Relaxed structures from a DFT study of an NbOI2-type monolayer of TaOClBr (Cl and Br on alternate bridges, with the metals paired across Cl)

They can include metastable forms, forms that only their symmetry keeps from distorting, and reference structures, such as a clean host or a free molecule. Many lattices were held, and may come from another functional.

A free-standing sheet (2 Br, 2 Cl, 2 O and 2 Ta atoms), relaxed in r2SCAN+rVV10:
8
Lattice="3.8355 0 0 0 6.8116 0 0 0 18" pbc="T T F"
Cl 0.05 0 7.035
Br 0.05 3.406 7.193
Ta 0.05 1.446 9
O 1.967 1.521 9
O 1.967 5.29 9
Ta 0.05 5.365 9
Br 0.05 3.406 10.807
Cl 0.05 0 10.965

A free-standing sheet (2 Br, 2 Cl, 2 O and 2 Ta atoms), relaxed in r2SCAN+rVV10 with the lattice free:
8
Lattice="3.8355 0.0003 0 -0.0005 6.8115 0 0 0 18" pbc="T T F"
Cl 0.05 0 7.035
Br 0.049 3.406 7.193
Ta 0.049 1.446 9
O 1.967 1.522 9
O 1.967 5.29 9
Ta 0.049 5.365 9
Br 0.049 3.406 10.807
Cl 0.05 0 10.965

A free-standing sheet (2 Br, 2 Cl, 2 O and 2 Ta atoms), relaxed in r2SCAN+rVV10 with the lattice free:
8
Lattice="3.835 0 0 0 6.7283 0 0 0 18" pbc="T T F"
Br 0.05 0 6.884
Cl 0.05 3.364 7.332
Ta 0.05 1.475 9
O 1.967 1.552 9
O 1.967 5.177 9
Ta 0.05 5.254 9
Cl 0.05 3.364 10.668
Br 0.05 0 11.116

A free-standing sheet (2 Br, 2 Cl, 2 O and 2 Ta atoms), relaxed in r2SCAN:
8
Lattice="3.8413 0 0 0 6.8471 0 0 0 18" pbc="T T F"
Cl 0.05 0 7.037
Br 0.05 3.424 7.199
Ta 0.05 1.451 9
O 1.97 1.523 9
O 1.97 5.324 9
Ta 0.05 5.396 9
Br 0.05 3.424 10.801
Cl 0.05 0 10.963

A free-standing sheet (2 Br, 2 Cl, 2 O and 2 Ta atoms), relaxed in r2SCAN with the lattice free:
8
Lattice="3.8414 0.0002 0 -0.0005 6.847 0 0 0 18" pbc="T T F"
Cl 0.05 0 7.037
Br 0.049 3.424 7.199
Ta 0.05 1.451 9
O 1.97 1.523 9
O 1.97 5.324 9
Ta 0.049 5.396 9
Br 0.049 3.424 10.801
Cl 0.05 0 10.963

A free-standing sheet (2 Br, 2 Cl, 2 O and 2 Ta atoms), relaxed in r2SCAN with the lattice free:
8
Lattice="3.841 0 0 0 6.7625 0 0 0 18" pbc="T T F"
Br 0.05 0 6.885
Cl 0.05 3.381 7.338
Ta 0.05 1.48 9
O 1.97 1.553 9
O 1.97 5.21 9
Ta 0.05 5.282 9
Cl 0.05 3.381 10.662
Br 0.05 0 11.115

A free-standing sheet (2 Br, 2 Cl, 2 O and 2 Ta atoms), relaxed in PBEsol:
8
Lattice="3.8416 0 0 0 6.7964 0 0 0 18" pbc="T T F"
Cl 0.05 0 7.053
Br 0.05 3.398 7.204
Ta 0.05 1.451 9
O 1.97 1.525 9
Ta 0.05 5.346 9
O 1.97 5.272 9
Br 0.05 3.398 10.796
Cl 0.05 0 10.947

A free-standing sheet (2 Br, 2 Cl, 2 O and 2 Ta atoms), relaxed in PBEsol with the lattice free:
8
Lattice="3.8416 0.0002 0 -0.0005 6.7962 0 0 0 18" pbc="T T F"
Cl 0.05 0 7.053
Br 0.049 3.398 7.204
Ta 0.049 1.451 9
O 1.97 1.525 9
Ta 0.049 5.345 9
O 1.97 5.271 9
Br 0.049 3.398 10.796
Cl 0.05 0 10.947

A free-standing sheet (2 Br, 2 Cl, 2 O and 2 Ta atoms), relaxed in PBEsol with the lattice free:
8
Lattice="3.8415 0 0 0 6.7115 0 0 0 18" pbc="T T F"
Br 0.05 0 6.903
Cl 0.05 3.356 7.34
Ta 0.05 1.481 9
O 1.97 1.551 9
Ta 0.05 5.231 9
O 1.97 5.16 9
Cl 0.05 3.356 10.66
Br 0.05 0 11.097

A free-standing sheet (2 Br, 2 Cl, 2 O and 2 Ta atoms), relaxed in LDA:
8
Lattice="3.8206 0 0 0 6.7329 0 0 0 18" pbc="T T F"
Cl 0.049 0 7.065
Br 0.049 3.366 7.21
Ta 0.049 1.442 9
O 1.96 1.519 9
O 1.96 5.214 9
Ta 0.049 5.291 9
Br 0.049 3.366 10.79
Cl 0.049 0 10.935

A free-standing sheet (2 Br, 2 Cl, 2 O and 2 Ta atoms), relaxed in LDA with the lattice free:
8
Lattice="3.8206 0.0003 0 -0.0007 6.7333 0 0 0 18" pbc="T T F"
Cl 0.049 0 7.065
Br 0.049 3.367 7.21
Ta 0.049 1.442 9
O 1.96 1.519 9
O 1.959 5.215 9
Ta 0.049 5.292 9
Br 0.049 3.367 10.79
Cl 0.049 0 10.935

A free-standing sheet (2 Br, 2 Cl, 2 O and 2 Ta atoms), relaxed in LDA with the lattice free:
8
Lattice="3.8203 0 0 0 6.6482 0 0 0 18" pbc="T T F"
Br 0.049 0 6.915
Cl 0.049 3.324 7.345
Ta 0.049 1.471 9
O 1.959 1.547 9
O 1.959 5.101 9
Ta 0.049 5.177 9
Cl 0.049 3.324 10.655
Br 0.049 0 11.085
